DFT results

PbNbS2 (space group P63/mmc, #194)
functional: r²SCAN
flat-surface solar absorptance: 52 %
plasmonic quality factor −ε1/ε2 at 633 nm: 0.00
optical reflectivity at a wavelength of 633 nm: 37 %

Nb2Co2GaSb (space group P-4m2, #115)
functional: r²SCAN
formation energy per atom: -0.37 eV per atom

Li3AgCr2O8 (space group C2)
functional: r²SCAN
net magnetic moment μ: 0.00 μ_B/atom

NbO2(CNO) (space group P1, #1)
functional: r²SCAN+rVV10
net magnetic moment μ: 0.00 μ_B/atom

LuPaPt4 (space group I4mm, #107)
functional: r²SCAN
mean atomic volume: 19.1 Å³/atom

AgNbI2Cl6 (space group P-1), no spin
functional: optB86b-vdW
mass density: 3.87 g/cc

LaSbO4 (space group Cmc21)
functional: HSE06
theoretical E_gap: 4.10 eV

Ba2CuRhN2 (space group Pmmm, #47)
functional: r²SCAN
mean atomic volume: 20.0 Å³/atom